Computed values

bilayer of a-Al2O3 on top of a-InGaZnO4, added In atom (bonded to 4 O at 2.00 to 2.20 Å; 1.4 Å into the amorphous Al2O3 from the interface) at In on Al's site (charge 0; 1.4 Å into the amorphous Al2O3 from the interface) in a stack | HSE06 (remark: one small model of the interface; includes a wider rearrangement of the stack; atoms move off their sites) | ground-state In partial charge from intrinsic atomic orbitals 1.35 e
bilayer of a-HfO2 on top of a-In2O3, In atom (bonded to 5 O at 2.11 to 2.34 Å; 2.8 Å from the defect's centre; 3.4 Å into the amorphous In2O3 from the interface) at an O vacancy with 2 N in place of 2 O beside it (charge +5; spin moment 1 μB; 0.7 Å into the amorphous In2O3 from the interface) in a stack | HSE06 (remark: one small model of the interface; includes a wider rearrangement of the stack; an unsure alignment; atoms move off their sites; the defect has rebonded away from its first site) | ground-state In partial charge from intrinsic atomic orbitals 1.26 e